Computed values

- titanium(III) nitride (space group Fm-3m, cubic), decohesion at a (100) layer of interstitial boron atoms, 2.79 B/nm² (1 per 4 in-plane primitive cells), charge-neutral cell, cleaved between planes 2.12 Å apart, Ti and N in the outermost layer of both faces: RPBE on rescaled r2SCAN geometries (remark: not checked against measurements; may be of another magnetic state) change in rigid work of separation per B atom relative to the pure crystal -1.54 eV, rigid-block cohesive strength estimated at the separation of maximum traction in r2SCAN 24.2 GPa, relative change in maximum cleavage stress with respect to the pristine crystal, estimated at the separation where the r²SCAN traction peaks -10.3 %